1. Ca5SrP3At3 [Cm]: r2SCAN+D3(BJ) harmonic average of the effective mass of holes over crystal directions 0.651 mₑ
2. Sn3SrO4 [P-62c]: r2SCAN harmonic average of the effective mass of holes over crystal directions 0.877 mₑ
3. MnGa2O4 [I-4]: EV93 (remark: doubtful) harmonic average of the effective mass of holes over crystal directions 5.061 mₑ
4. Ca2Mg2SeS3 [Amm2]: PBEsol harmonic average of the effective mass of holes over crystal directions 0.826 mₑ, highest zone-center phonon frequency of the computed cell 343.4 cm⁻¹